DFT results

crystal, space group, theory, result
LiTl₂YbCl₆, P2₁/c, r²SCAN+rVV10, mean Bader charge (Li) 0.92 e; mean Bader charge (Tl) 0.78 e; mean Bader charge (Yb) 2.05 e; mean Bader charge (Cl) -0.76 e
BaCu₂SiSe₃S, P1, r²SCAN+rVV10, mean Bader charge (Ba) 1.49 e; mean Bader charge (Cu) 0.38 e; mean Bader charge (Si) 2.31 e; mean Bader charge (Se) -1.09 e; mean Bader charge (S) -1.28 e
LuScO₃ (lutetium scandate), Pnma, DFT (r2SCAN), mean Bader charge (Lu) 2.19 e; mean Bader charge (Sc) 2.08 e; mean Bader charge (O) -1.42 e
Ba₃Bi₂F₁₂, P1, DFT (r2SCAN), mean Bader charge (Ba) 1.72 e; mean Bader charge (Bi) 2.26 e; mean Bader charge (F) -0.81 e
V₂ZnC, R3m, DFT (r2SCAN), mean Bader charge (V) 1.16 e; mean Bader charge (Zn) -0.49 e; mean Bader charge (C) -1.83 e
CaHf(PO4)2, P-3m1, DFT (r2SCAN), mean Bader charge (Ca) 1.70 e; mean Bader charge (Hf) 2.84 e; mean Bader charge (P) 3.90 e; mean Bader charge (O) -1.54 e
CrSnSbO₆, P4₂nm, r²SCAN+U, mean Bader charge (Cr) 1.94 e; mean Bader charge (Sn) 2.63 e; mean Bader charge (Sb) 3.10 e; mean Bader charge (O) -1.28 e
Zr6Co2In, Immm, DFT (r2SCAN), mean Bader charge (Zr) 0.93 e; mean Bader charge (Co) -1.97 e; mean Bader charge (In) -1.63 e